Computed values

Co2ZrPb (space group No. 225)
functional: DFT-PBE
maximum local moment m_max: 1.11 μ_B
μ_0M_s: 0.36 T
magnitude of the spin polarization at the Fermi level: 97 %
E(lowest non-FM order) − E(FM): 78 meV per magnetic atom

Fe3Co3Ge2 (space group No. 115)
functional: DFT (r2SCAN)
maximum local moment m_max: 2.94 μ_B
μ_0M_s: 1.43 T
magnitude of the spin polarization at the Fermi level: 30 %
E(lowest non-FM order) − E(FM): 217 meV per magnetic atom

LaNiO3 (space group No. 140)
functional: r2SCAN+U
maximum local moment m_max: 1.19 μ_B
μ_0M_s: 0.21 T
magnitude of the spin polarization at the Fermi level: 100 %
E(lowest non-FM order) − E(FM): 64 meV per magnetic atom

SrCrO2 (space group Cmcm)
functional: r2SCAN+U
maximum local moment m_max: 2.67 μ_B
μ_0M_s: 0.00 T
E(lowest non-FM order) − E(FM): -406 meV per magnetic atom